First-principles data

[r2SCAN] Pd6Cu5P (space group Immm): field gradient Vzz (P) = 1.80 ×10²¹ V/m², field gradient's asymmetry (P) = 0.33
[r²SCAN+rVV10] Nb2NiSe6 (space group C2/m): field gradient Vzz (Ni) = -8.81 ×10²¹ V/m², field gradient's asymmetry (Ni) = 0.20, quadrupole coupling size (Ni) = 34.5 MHz, highest NQR line (Ni) = 17.4 MHz, field gradient Vzz (Nb) = 3.57 ×10²¹ V/m², field gradient's asymmetry (Nb) = 0.71
[r2SCAN] Sc3TeS (space group P21/m): field gradient Vzz (Te) = 12.6 ×10²¹ V/m², field gradient's asymmetry (Te) = 0.12, field gradient Vzz (S) = 1.89 ×10²¹ V/m², field gradient's asymmetry (S) = 0.64, quadrupole coupling size (S) = 3.17 MHz, highest NQR line (S) = 1.69 MHz
[r2SCAN] LaY2Pt4 (space group Immm, no. 71): field gradient Vzz (La) = 7.02 ×10²¹ V/m², field gradient's asymmetry (La) = 0.11, quadrupole coupling size (La) = 35.0 MHz, highest NQR line (La) = 7.48 MHz, field gradient Vzz (Y) = -2.69 ×10²¹ V/m², field gradient's asymmetry (Y) = 0.31
[r2SCAN] LaNi4Sn6 (space group Fmm2, no. 42): field gradient Vzz (La) = 8.56 ×10²¹ V/m², field gradient's asymmetry (La) = 0.22, quadrupole coupling size (La) = 42.6 MHz, highest NQR line (La) = 9.09 MHz
[r2SCAN] SrCa7Mg5 (space group Imm2, no. 44): field gradient Vzz (Sr) = -2.29 ×10²¹ V/m², field gradient's asymmetry (Sr) = 0.39, quadrupole coupling size (Sr) = 16.9 MHz, highest NQR line (Sr) = 2.78 MHz
[r2SCAN] NiC2N4H2 (space group Pnnm): field gradient Vzz (H) = 3.54 ×10²¹ V/m², field gradient's asymmetry (H) = 0.09, quadrupole coupling size (H) = 0.245 MHz, highest NQR line (H) = 0.189 MHz
[r²SCAN+U] Pb2CoWO6 (space group C2/m): field gradient Vzz (W) = -6.46 ×10²¹ V/m², field gradient's asymmetry (W) = 0.54
[r2SCAN] Mn3AlC (space group Pm-3m, no. 221): field gradient Vzz (Mn) = -10.9 ×10²¹ V/m², field gradient's asymmetry (Mn) = 0.00, quadrupole coupling size (Mn) = 87.1 MHz, highest NQR line (Mn) = 26.1 MHz, field gradient Vzz (Al) = 0.36 ×10²¹ V/m², field gradient's asymmetry (Al) = 0.00
[r2SCAN] Eu(OH)Cl (space group P63mc): field gradient Vzz (Cl) = 1.38 ×10²¹ V/m², field gradient's asymmetry (Cl) = 0.00, quadrupole coupling size (Cl) = 2.73 MHz, highest NQR line (Cl) = 1.36 MHz
[r²SCAN+rVV10] Ba2MgThSe5 (space group Cmc21): field gradient Vzz (Mg) = 1.86 ×10²¹ V/m², field gradient's asymmetry (Mg) = 0.36, quadrupole coupling size (Mg) = 8.94 MHz, highest NQR line (Mg) = 2.62 MHz, field gradient Vzz (Th) = 12.1 ×10²¹ V/m², field gradient's asymmetry (Th) = 0.49
[r2SCAN] Ti8C3ON4 (space group R-3m, no. 166): field gradient Vzz (C) = -0.17 ×10²¹ V/m², field gradient's asymmetry (C) = 0.52, field gradient Vzz (O) = 0.46 ×10²¹ V/m², field gradient's asymmetry (O) = 0.00, quadrupole coupling size (O) = 0.285 MHz, highest NQR line (O) = 0.086 MHz
[r2SCAN] In3GaP4 (space group P-43m): field gradient Vzz (In) = 3.38 ×10²¹ V/m², field gradient's asymmetry (In) = 0.00, quadrupole coupling size (In) = 63.1 MHz, highest NQR line (In) = 10.5 MHz, field gradient Vzz (Ga) = 0.00 ×10²¹ V/m², field gradient Vzz (P) = 1.19 ×10²¹ V/m²
[r2SCAN] LaPoF (space group P63/mmc): field gradient Vzz (F) = -5.53 ×10²¹ V/m², field gradient's asymmetry (F) = 0.00
[r2SCAN] Y6In5Ga (space group Cmmm): field gradient Vzz (Ga) = 0.43 ×10²¹ V/m², field gradient's asymmetry (Ga) = 0.02, quadrupole coupling size (Ga) = 1.76 MHz, highest NQR line (Ga) = 0.880 MHz
[r²SCAN+rVV10] actinium oxyiodide (space group P4/nmm, no. 129): field gradient Vzz (I) = -3.85 ×10²¹ V/m², field gradient's asymmetry (I) = 0.00, quadrupole coupling size (I) = 64.1 MHz, highest NQR line (I) = 19.2 MHz